DFT results

Q: What does ωB97X-D3(BJ) give for gaseous PdCl2(tmeda)⁻ (doublet, anion of: dichloro(tetramethylethylenediamine)palladium)?
A: The energy of zero-point vibrations is 6.212 eV.

Q: What does LC-ωPBE-D3(BJ)/SMD//B3LYP-D4 with no outer waters give for the aqueous conversion of [Ta(C2H4O2)(OH)4]⁻ (distorted octahedral, singlet, ligand bound by 2 alcohol O) to [Ta(C2H5O2)(OH)5]⁻ (octahedral, singlet, ligand bound by 1 alcohol O, protonated at alcohol O) (balanced by liquid water; ligand, in any protonation state: ethylene glycol) (remark: not checked against measurements)?
A: The standard Gibbs energy change (ΔG°, 25 °C) is 17.6 kJ mol⁻¹.

Q: What does RPBE on r²SCAN geometries give for vanadium on the Ni site in Ni2Al3 (P-3m1) (Δμ_i ≤ 0 and vacancy E_f ≥ 0 as the only bounds on the rich limits, no limits from other compounds) (remark: not checked against measurements)?
A: The solution energy of V under Ni-rich conditions, relative to bulk V is 2.66 eV and the solution energy of V under Al-rich conditions, relative to bulk V is 1.18 eV.

Task: estimate the one-shot HSE06 on r²SCAN+rVV10 orbitals and geometries result for an unsupported 8-cation-layer (011) slab cleaved from ferroelectric o-ZrO2 (Pca21) (3 adsorbed H2O per face in a 38 Å² cell, negative face given 1 H⁺ taken from the positive face, polar direction c) (remark: not checked against measurements; the bare film is only metastable).
Answer: H2O adsorption energy per cell relative to the bare film (negative = favorable) -7.740 eV

Task: estimate the DFT-LDA result for polar orthorhombic (Pca21) ZrO2 with Ba on 3.12% of the cation sites and Mo on 3.12% of the cation sites (stress-free, one quasi-random Zr30BaMoO64 cell, uniform polarization reversal with the polar and spacer layers swapping roles) (remark: the same calculation in r2SCAN+rVV10 missed its lab check; real films switch at far lower fields).
Answer: intrinsic coercive field for forward switching, from the steepest slope of the energy path 8.2 MV/cm and intrinsic switching field from the maximum slope of the energy path, backward 8.6 MV/cm

Task: estimate the HSE06 hybrid DFT result for Sn on the Mg site in B1 magnesium monoxide (net spin moment: 1 μB for charge +1, 0 μB for charge 0) (remark: one charge is never the lowest (negative U); such values missed their lab check).
Answer: PL FWHM (0 K, hole capture, initial charge 0) 0.75 eV

Task: estimate the HSE06 ΔSCF on r²SCAN+rVV10 geometries result for a Zn atom (in C2H5Zn; bonded to C, and to 2 C and 2 Si of the surface) of reacted ZnEt2 (split into C2H5Zn (on C and Si) and C2H5 (on Si)) on bare 4H-SiC(11-20) (coverage 0.93 per nm²) (remark: its lab check passed, but had no case like this; its calibration, in a metal, may not carry over; other products may be lower).
Answer: Zn 2p3/2 core ionization energy (relative to the vacuum level of the surface with no adsorbate, calibrated using one experimental peak) 1027.71 eV

Q: What does HSE06 on r²SCAN geometries give for S-doped AlN (P63mc, 2.78% of N sites substituted, 1.3×10²¹ cm⁻³) (neutral-dopant supercell, cell held at the pristine r2SCAN lattice, mirror-only site symmetry, spin-orbit coupling omitted) (remark: not checked against measurements)?
A: The doping-induced conduction band edge shift ΔE_c for the lowest split level (majority spin) is -1.526 eV, the spectral weight of the lowest level arising from conduction-band-edge splitting in the majority-spin channel is 15 %, the energy change from undoped to doped crystal for the second-lowest majority-spin sublevel of the conduction band minimum is 0.091 eV and the majority-spin spectral weight of the second-lowest split conduction-band-edge level is 76 %.

Task: estimate the r²SCAN molecular dynamics result for the recoil ejection of OH from the surface of Si0.5Ge0.5(100)-(2×1) with one H per dimer atom plus 13.1 additional O per nm² (COM kick to OH along the outward normal, E_recoil = 7.268 eV, 1 O-Si bond to slab, group's O at depth 0.26 Å from topmost atom, A_cell = 1.22 nm², T = 0 K, one run).
Answer: outward z-displacement of OH at time 6.23 fs 0.53 Å, outward z-displacement of OH at time 13.83 fs 1.05 Å, outward z-displacement of OH at time 22.8 fs 1.52 Å, outward z-displacement of OH at time 34.8 fs 2.01 Å, outward z-displacement of OH at time 49.8 fs 2.52 Å and outward z-displacement of OH at time 66.3 fs 3.04 Å

Q: What does HSE06 hybrid DFT give for Si on the B site in hexagonal boron nitride (net spin moment: 0 μB for charge +1, 1 μB for charge 0)?
A: The (+1/0) donor level above the valence band is 3.51 eV and the (+1/0) donor level below the conduction band is 2.04 eV.
In experiments on BN (h-BN, P63/mmc), the defect level below the conduction band is 1.2 eV (film, for Si, donor, approximate, measured above 700 K, temperature-dependent resistivity). In experiments on BN (hexagonal, P63/mmc), the defect level below the conduction band is 1.2 eV (film, for Si, donor, measured above 700 K, temperature-dependent resistivity).

Q: What does optB88-vdW//rev-vdW-DF2 give for the transfer of one hydrogen atom from Si3H8* to the surface, leaving SiH3SiH2SiH2*, on Cl-modified CoSi(100) (Co/Si-terminated, 8.5 preadsorbed Cl/nm²) (simulation cell of 1.17 nm² in the surface plane) (remark: the same calculation in rev-vdW-DF2 missed its lab check on clean surfaces' barriers; the surface itself rearranges; the layer rearranges into a higher form than its reference, and a lower one may exist; it binds differently on the clean surface; the clean surface's value is doubtful)?
A: The ΔΔE_TS (covered − clean, each vs. gas phase) is 3.61 eV.

Q: What does harmonic transition-state theory on rev-vdW-DF2 give for the decomposition of surface-bound CH3CH2OH to surface-bound CH3CH2O and H on Mo(110) with 2.7 coadsorbed CH2CHCH2 per nm² (simulation cell of 1.12 nm² in the surface plane) (remark: this method missed its lab check on clean surfaces' barriers; any barrier to entering the layer is left out)?
A: The common logarithm of the reaction probability per surface collision from the gas phase at 300 °C, layer blocking not included is 0.0.

Task: estimate the ωB97M-V//r²SCAN+rVV10 result for the etch step (*N)2Si(OH)2 + H3PO4(g) → (*N)Si(OH)2(OPO(OH)2)···*NH (H3PO4 adding across the Si-N back bond; once the site has reacted with 1 H2O; the site also has a dative bond to *NH2) on β-Si3N4(0001) with 6.0 NH2 and 6.0 NH per nm² (1.50 nm² cell) (remark: r2SCAN+rVV10 missed its lab check on barriers; a higher saddle may lie on the way).
Answer: ΔE‡ relative to the adsorbed state 0.90 eV, relative energy of the transition state, with the separated reactants as zero -0.57 eV, reverse reaction barrier with an intermediate as the initial state 0.48 eV and highest overall barrier between any state and a later state on the energy profile 0.90 eV

Q: What does RPBE on rescaled r²SCAN geometries give for a free-standing 0.84 nm thick (10-10) film of MoP (P-6m2) (6 atomic layers, unlike faces with the top one P-terminated, with 9.7 O atoms/nm² adsorbed in an ordered layer on the top face)?
A: The electronic density of states D(E_F) per atom of the conducting material is 0.488 states/(eV atom).

Q: What does r²SCAN+rVV10 give for gallium-doped wurtzite Zn0.67Mg0.33O (8.33% of the cation sites) with 4.17% compensating cation vacancies (0 GPa, Zn26Mg16Ga4O48 quasirandom supercell, single configuration, one polar domain) (remark: not checked against measurements)?
A: The elastic stiffness C11 is 196 GPa, the elastic stiffness C12 is 115 GPa, the elastic stiffness C13 is 101 GPa, the elastic stiffness C33 is 144 GPa and the elastic stiffness C44 is 41 GPa.

Q: What does r²SCAN+rVV10 give for the band of the bend of OH bonded to Hf (one mode per cell) at the reacting site before the step O-H* + SiH3(NSi2H6) → O-SiH3* + disilazane on hydroxylated m-HfO2(-111) with 2.3 terminal and 2.3 bridging OH groups per nm² (lateral cell size 1.3 nm²) (remark: not checked against measurements)?
A: The infrared intensity per cell for polarization perpendicular to the surface is 23 km/mol.